Computed values

RPBE//rev-vdW-DF2 predicts that CH2C* → CHC* + H* on N/Ti-terminated TiN(100) has an activation energy (Ea) relative to the adsorbed reactant state of 1.40 eV.
rev-vdW-DF2 gives CH3C(O)CHC(CH2)O* dissociation to CH2C(O)CHC(CH2)O* + H* at the (0001) surface of ruthenium (remark: this method missed its lab check) an activation energy (Ea) relative to the adsorbed reactant state of 0.17 eV.
RPBE//rev-vdW-DF2 gives SiHN(CH3)2(a) → N(CH3)2(a) + SiH(a) at the Si-terminated Mo5Si3(110) surface an activation energy (Ea) relative to the adsorbed reactant state of 1.16 eV.
r²SCAN+rVV10//rev-vdW-DF2 gives HF* → F* + H* on Co/Si-terminated CoSi(100) (remark: the same calculation in rev-vdW-DF2 missed its lab check; the slab's lower magnetic state isn't used) an activation energy (Ea) relative to the adsorbed reactant state of 0.55 eV and a transition-state energy referenced to the vapour-phase reactant of 0.15 eV.
rev-vdW-DF2 predicts that the reaction RhCp(CO)2* → Rh(cyclo[CCHCHCHCH])(CO)2* + H* on Rh(111) precovered with 10.2 O per nm² (1.57 nm² cell) (remark: this method missed its lab check on clean surfaces' barriers) has an activation energy (Ea) relative to the adsorbed reactant state of 1.70 eV, a transition-state energy referenced to the vapour-phase reactant of -0.58 eV and a ΔEa,app (covered − clean), with gas-phase reference states of 2.06 eV.
RPBE//rev-vdW-DF2 gives the reaction Mo((CH3)3CN)2(N(CH3)2)2* → Mo((CH3)3CN)2(N(CH3)2)* + N(CH3)2* on Mo(110) precovered with 3.4 N(CH3)2 per nm² (periodic surface cell of 1.75 square nanometres) (remark: the reactant is unbound in this method, so this means little) an activation energy (Ea) relative to the adsorbed reactant state of 4.90 eV.
rev-vdW-DF2 predicts that *CH3Br → *CH3 + *Br on t-MoSi2(112) (tetragonal phase, Si-terminated) (remark: this method missed its lab check) has an activation energy (Ea) relative to the adsorbed reactant state of 0.52 eV and a transition-state energy referenced to the vapour-phase reactant of 0.09 eV.
r²SCAN+rVV10//rev-vdW-DF2 gives scission of surface-bound W(CH3)2 into surface-bound W(CH3) and CH3 on W(110) (remark: the same calculation in rev-vdW-DF2 missed its lab check) an activation energy (Ea) relative to the adsorbed reactant state of 0.78 eV.
optB88-vdW//rev-vdW-DF2 gives the reaction ring-C6* → chain-C6* on Al/Ni-terminated NiAl(110) (chain-C6: a chain of bare carbon atoms, ring-C6: a ring of bare carbon atoms) (remark: the same calculation in rev-vdW-DF2 missed its lab check) an activation energy (Ea) relative to the adsorbed reactant state of 0.75 eV.
rev-vdW-DF2 predicts that the decomposition of CH2OH* to CHOH* and H* on the Sc/Si-terminated (010) surface of ScSi indexed with c < a < b (remark: this method missed its lab check) has an activation energy (Ea) relative to the adsorbed reactant state of 1.67 eV.
r²SCAN+rVV10//rev-vdW-DF2 predicts that the elementary step SiH2I* → SiHI* + H* over the silicon-terminated (021) facet of C49-phase TiSi2 (axis convention a < c < b) (remark: the same calculation in rev-vdW-DF2 missed its lab check) has an activation energy (Ea) relative to the adsorbed reactant state of 0.42 eV.
rev-vdW-DF2 predicts that Al(CH2CHCH2)Cl2* → Al(CH2CHCH2)Cl* + Cl* on Al/Rh-terminated RhAl(110) (remark: this method missed its lab check) has an activation energy (Ea) relative to the adsorbed reactant state of 0.16 eV and a transition-state energy referenced to the vapour-phase reactant of -2.40 eV.
optB88-vdW//rev-vdW-DF2 gives the reaction Al(iPr-amd)I2* → Al(iPr-amd)I* + I* on Al-terminated θ-CuAl2(001) (iPr-amd: N,N'-diisopropylacetamidinate) (remark: the same calculation in rev-vdW-DF2 missed its lab check) an activation energy (Ea) relative to the adsorbed reactant state of 0.08 eV and a transition-state energy referenced to the vapour-phase reactant of -1.38 eV.
optB88-vdW//rev-vdW-DF2 predicts that CF3C(O)2CHC(O)O* dissociation to CF3C(O)2CHCO* + O* at the (111) surface of copper (remark: the same calculation in rev-vdW-DF2 missed its lab check) has an activation energy (Ea) relative to the adsorbed reactant state of 0.72 eV.
r²SCAN+rVV10//rev-vdW-DF2 gives the decomposition SiFN(CH3)2* → SiN(CH3)2* + F* over MnP-structured RhSi (011), Si termination, axes b < a < c (remark: the same calculation in rev-vdW-DF2 missed its lab check) an activation energy (Ea) relative to the adsorbed reactant state of 0.97 eV.
r²SCAN+rVV10//rev-vdW-DF2 gives the reaction Co(iPr-amd)* → Co* + iPr-amd* on Si-terminated CoSi2(111) (iPr-amd: N,N'-diisopropylacetamidinate) (remark: the same calculation in rev-vdW-DF2 missed its lab check; the saddle has no imaginary mode on a rigid slab) an activation energy (Ea) relative to the adsorbed reactant state of 0.71 eV.
RPBE//rev-vdW-DF2 gives the reaction CH2NH2* → CH2* + NH2* on Ni-terminated δ-Ni2Si(100) (axes b < a < c) an activation energy (Ea) relative to the adsorbed reactant state of 1.13 eV.
rev-vdW-DF2 predicts that Al(CH3CH(CH2)CH3)Cl(ad) dissociation to Al(CH3CH(CH2)CH3)(ad) + Cl(ad) over CoAl(110) (Al/Co termination) (remark: this method missed its lab check) has an activation energy (Ea) relative to the adsorbed reactant state of 0.16 eV.
r²SCAN+rVV10//rev-vdW-DF2 gives the elementary step Ru(CH3CH(CH2)CH3)Cl3* → Ru(CH3C(CH2)CH3)Cl3* + H* over RuAl(100) with Al termination (remark: the same calculation in rev-vdW-DF2 missed its lab check; the barrier may be too low, as DFT didn't follow the whole path) an activation energy (Ea) relative to the adsorbed reactant state of 0.43 eV.
optB88-vdW//rev-vdW-DF2 gives the ring-opening step C6(ring, ad) → C6(chain, ad) on the Si-terminated TaSi2(10-12) slab (chain-C6: a chain of bare carbon atoms, ring-C6: a ring of bare carbon atoms) (remark: the same calculation in rev-vdW-DF2 missed its lab check; the surface itself rearranges) an activation energy (Ea) relative to the adsorbed reactant state of 0.65 eV.
rev-vdW-DF2 predicts that the reaction AlH(Cp)* → AlH* + (Cp)* on Al/Ir-terminated IrAl(110) (remark: this method missed its lab check; only an estimate, as no saddle converged) has an activation energy (Ea) relative to the adsorbed reactant state of 0.76 eV.
rev-vdW-DF2 predicts that the elementary step Mo(HBr)(NH2)* → Mo(NH2)* + HBr* on the Mo/N termination of β-Mo2N(001) (remark: this method missed its lab check) has an activation energy (Ea) relative to the adsorbed reactant state of 0.43 eV.
optB88-vdW//rev-vdW-DF2 predicts that the reaction Ru(Cp)* → Ru* + (Cp)* on Ru/Si-terminated CsCl-type RuSi(110) (remark: the same calculation in rev-vdW-DF2 missed its lab check) has an activation energy (Ea) relative to the adsorbed reactant state of 1.86 eV.
RPBE//rev-vdW-DF2 gives the reaction Ti(C2H5)CpCl2* → Ti(C2H4)CpCl2* + H* on Al-terminated γ-TiAl(110) (remark: may include the slab's own magnetism; the barrier may be too low, as DFT didn't follow the whole path; the barrier may be far too high, as the path may not begin at the reactant's lowest pose) an activation energy (Ea) relative to the adsorbed reactant state of 0.91 eV.